gas-phase reaction AlCl2(OtBu) → AlCl2(OH) + Me2C=CH2
functional: transition-state theory on ωB97M(2)//PBE0-D3(BJ)
remark: not checked against measurements
common logarithm of the unimolecular rate coefficient in the high-pressure limit (s⁻¹), 200 °C: -12.3
common logarithm of the unimolecular rate coefficient in the high-pressure limit (s⁻¹), 300 °C: -7.7
common logarithm of the unimolecular rate coefficient in the high-pressure limit (s⁻¹), 400 °C: -4.5